[HSE06, of the electrons alone, at long wavelengths] BaO₆Ta₂ in Pbam: Δn = 0.153, real part of the refractive index = 2.057
[r2SCAN with independent particles and HSE06's gap, at 589 nm] Se₂Si in Fdd2, gap: HSE06, wavelength: 589, thickness: 500: refractive index at 589 nm (for photon energies below the direct gap) = 2.55, birefringence Δn at 589 nm for a photon energy below the direct gap = 0.095
[isotropic Eliashberg theory in r2SCAN] Pd7InAs2 in I4/mmm: superconducting critical temperature Tc (isotropic Migdal–Eliashberg, r2SCAN, with any spin–orbit coupling correction) = 0.0 K
[Boltzmann equation in r2SCAN] BiO₃Sc in C2/c: wave-like tunneling fraction of the lattice thermal conductivity at room temperature from the Boltzmann transport equation with r2SCAN = 19.18 %, κL anisotropy (max/min) at room temperature from the r²SCAN phonon BTE = 1.29, lowest directional κL at room temperature (r2SCAN, phonon BTE) = 2.25 W/(m K), mean phonon Γ/ω (r2SCAN, 300 K) = 3.0 %, BTE-calculated mean phonon thermal conductivity κph at room temperature using the r²SCAN functional = 2.47 W/(m K)
[r2SCAN+U with the gap of HSE06, with independent particles] wolframite-type MnMoO4 in P2/c, gap: HSE06, wavelength: 365, period: 100, width: 30, height: 150: n_film(365 nm) = 2.81, extinction coefficient k of the film at 365 nm = 0.92
[r²SCAN] La₂N₃W in Immm: magnetic moment = 0.00 Bohr magnetons per atom
[r²SCAN] OV₈ in I4/mmm: atomic volume = 12.5 Å3/atom
[r²SCAN] CLa₃Sb in Cmcm: enthalpy of formation = -0.72 eV/atom
[Boltzmann equation in r2SCAN] argyrodite Cu₈S₆Si: mean phonon Γ/ω (r2SCAN, 300 K) = 30.0 %
[HSE] anatase-type O₂Zr: calculated bandgap energy = 5.58 eV; vs measured: O2Zr (phase not stated): band gap 5.8 eV (indirect)
[the Boltzmann equation for a metal (on r2SCAN's electron-phonon coupling, with PBEsol's spin-orbit correction)] Hf₂N₄Ti₃ in P-3m1: conduction-electron mean free path at room temperature calculated with r2SCAN plus any correction for spin-orbit interaction = 4.1 nm, phonon contribution to the electrical resistivity at room temperature = 36.96 μΩ cm, electrical resistivity of a square nanowire 8 nm wide at room temperature (r2SCAN, with any SOC correction) = 37.9 μΩ cm, τ_Drude (300 K, r2SCAN, SOC-corrected where applicable) = 8.2 fs, ratio of worst-direction to best-direction resistivity in r2SCAN, after any SOC correction = 1.79, phonon-limited resistivity at room temperature along the most conductive direction (r2SCAN, with any spin-orbit correction) = 26.05 μΩ cm
[r2SCAN, for the best-conducting or the mean polarisation] B₂Ir₃Sc in P-62m (remark: above a zero of ε1 at 0.67 eV that is too damped to count): ħω_p of the lowest plasmon (most conductive polarisation or polarisation average) = 19.03 eV
[r²SCAN] Al₂InN₃ in Cmc2₁: average electron effective mass = 0.28 m₀
[r2SCAN+rVV10] P₂SrZn₂ in P-3m1: bulk modulus K = 72 GPa
[the bands' velocities (r2SCAN, with PBEsol's spin-orbit correction)] MgNi₂Sn₂ in Pmmn: plasma frequency ωp (r²SCAN, with any spin-orbit correction) = 5.12 eV
[r2SCAN with the coupling to phonons] C₃OZr₄ in Cmmm: Sommerfeld coefficient γ (r2SCAN, SOC-corrected where applicable) = 5.89 mJ/(mol K²)
[r2SCAN+rVV10] Bi₃In₃La₂ in Pmmm: principal plasma energy ratio ħω_p,mid/ħω_p,max = 0.87, planar-surface αs = 28 %, T_vis (daylight, 10 nm thick film) = 25 %, −ε1/ε2 at 633 nm = 0.72, reflectivity R(λ = 633 nm) = 69 %, reflectance difference between polarizations at 633 nm = 8 points
[r²SCAN] calcite-type BO₃Sc: max. principal κL (300 K, BTE, r2SCAN) = 18.33 W/(m K)
[r²SCAN] Tb2NiSi3 in P6/mmm (remark: 4f moments left out): magnetic moment = 0.00 Bohr magnetons per atom
[AMSET without the carriers' screening of phonons (r2SCAN's bands fitted to HSE06's, with spin-orbit coupling)] K₂Se₂Zn in Ibam: AMSET hole drift mobility at T = 600 K = 1 cm²/Vs, AMSET-calculated p-type power factor maximized over carrier concentration at 600 K = 1.8 μW/(cm K²), S (AMSET, p = 10¹⁹ cm⁻³, T = 600 K) = 527 μV/K, peak p-type ZT at 600 K with an assumed lattice thermal conductivity = 0.10, hole mobility μh at 600 K along the second-highest-mobility axis (AMSET) = 1 cm²/Vs, hole POP scattering rate at 600 K (undoped crystal) = 755.3 per ps
[r²SCAN] HgIn2O4 in Fd-3m: bulk modulus K = 142 GPa
[Boltzmann equation in r2SCAN] BiInTe in Pnma: κL anisotropy (max/min) at room temperature from the r²SCAN phonon BTE = 4.67, lowest directional κL at room temperature (r2SCAN, phonon BTE) = 0.94 W/(m K), mean phonon Γ/ω (r2SCAN, 300 K) = 1.0 %, BTE-calculated mean phonon thermal conductivity κph at room temperature using the r²SCAN functional = 2.32 W/(m K)
[a calculation of effective masses (r2SCAN on HSE06's structure, without spin-orbit coupling)] As₁₄MoO₂₄ in P1 (remark: or more): average effective mass of holes = 50.00 m₀, electron effective mass in the heaviest direction = 50 m₀, mh* along the heaviest direction = 50 m₀
[GGA-PBEsol] PbSb2O6-type CaO₆Sb₂ in P-31m: shear modulus = 53 GPa, tensile modulus = 136 GPa